Computed values

According to PET-OMat-S (machine-learned potential), ReMnAl2Ge2 (P-4m2) has a bulk modulus of 120 GPa. According to r²SCAN, ordered AlP0.5As0.5 (Ima2) has a bulk modulus of 83 GPa. According to GGA-PBEsol, ordered W0.5Mo0.5Si2 (P2) has a bulk modulus of 229 GPa. At the PET-OMat-S (machine-learned potential) level, NiPtCu (P3m1) shows a bulk modulus of 192 GPa. According to PET-OMat-S (machine-learned potential), ordered PdPtGe0.5Si1.5 (Pm) has a bulk modulus of 148 GPa. According to WC, BaAu2Se2 (I4/mmm) has a bulk modulus of 68 GPa. According to GGA-PBEsol, LiMgPtSn (F-43m) has a bulk modulus of 98 GPa. According to EAM (force field), CuCo7 (Cmm2) has a bulk modulus of 181 GPa. According to r2SCAN+D3(BJ), ordered InTe0.5Se0.5 (P6_3mc) has a bulk modulus of 24 GPa. At the PET-MAD-S 1.6 (machine-learned potential) level, Ca4AsNbS8 (C2/m) shows a bulk modulus of 57 GPa. In the lab, KMnF3 (Pm-3m) shows a bulk modulus of 63.22 GPa (perovskite, single crystal, 298 K, isothermal, ultrasonic pulse). According to GGA-PBE, cubic perovskite potassium manganese fluoride (remark: not the ground state) has a bulk modulus of 63 GPa. According to GGA-PBEsol, PbTiO2Se (P4mm) has a bulk modulus of 100 GPa. When FeS2 (Pnnm) is measured, the bulk modulus is 146.5 GPa (marcasite, 298 K, DAC XRD compression). At the PET-MAD-S 1.6 (machine-learned potential) level, orthorhombic iron(II) disulfide shows a bulk modulus of 150 GPa. According to PET-OMat-S (machine-learned potential), NbTaW2Mo4 (R-3m) has a bulk modulus of 247 GPa. At the GGA-PBEsol level, ordered Cd0.75Hg0.25Te (P-43m) shows a bulk modulus of 42 GPa. According to MACE-MPA-0 (machine-learned potential), Ca2ZrSnO6 (P4/mmm) has a bulk modulus of 154 GPa. At the r2SCAN+D3(BJ) level, 1T-zirconium diselenide (P-3m1) shows a bulk modulus of 34 GPa. At the PET-OMat-S (machine-learned potential) level, Pd2Ga (P-62m) shows a bulk modulus of 143 GPa. Measurements on RbI (CsCl structure, Pm-3m) find a bulk modulus of 10.1 GPa (high-pressure phase, equation-of-state fit extrapolated to zero pressure, high-pressure X-ray diffraction). According to MACE-MPA-0+D3(BJ) (machine-learned potential), CsCl-type rubidium iodide (Pm-3m) (at 1 GPa) has a bulk modulus of 19 GPa. At the GGA-PBE level, ordered Ga0.5Al0.5As (P3m1) shows a bulk modulus of 64 GPa. In the lab, Nb (Im-3m) shows a bulk modulus of 163.78 GPa (298 K). At the r²SCAN level, niobium (Nb) shows a bulk modulus of 172 GPa. According to PET-MAD-S 1.6 (machine-learned potential), Cd3BiAs (Cmme) (remark: doubtful: it relaxed to a cell whose proportions differ from the given one's by over 8%) has a bulk modulus of 38 GPa. At the r²SCAN level, Sc3NbN4 (Pm-3m) shows a bulk modulus of 245 GPa. At the SevenNet-l3i5+D3(BJ) (machine-learned potential) level, Y2GeSiO7 (C2/m) (C2/m order with 100% unlike pairs) shows a bulk modulus of 129 GPa. Experimentally, InN (wurtzite, P63mc) has a bulk modulus of 125.5 GPa (X-ray diffraction). At the GGA-PBE level, InN (F-43m) shows a bulk modulus of 121 GPa. According to GGA-PBE, Mo3TlN (Pm-3m) (on the lattice of Ti3TlN) has a bulk modulus of 219 GPa. According to PET-MAD-S 1.6+D3(BJ) (machine-learned potential), ordered InSe0.5S0.5 (P-6m2) has a bulk modulus of 31 GPa. At the GGA-PBEsol level, CoSe (Fm-3m) (at 3 GPa) shows a bulk modulus of 162 GPa. At the MACE-MPA-0 (machine-learned potential) level, Pb5SSe4 (I4/mmm) shows a bulk modulus of 44 GPa. According to PBE+D3(BJ), ScSbSTe2 (R3m) has a bulk modulus of 36 GPa. At the PET-OMat-S (machine-learned potential) level, B2 PtAl (Pm-3m) shows a bulk modulus of 182 GPa. In experiments on Pd (Fm-3m), the bulk modulus is 195 GPa (corrected for zero-point effects). At the EAM (force field) level, Pd (I4/mmm) (remark: doubtful: it relaxed to a cell whose proportions differ from the given one's by over 8%) shows a bulk modulus of 196 GPa.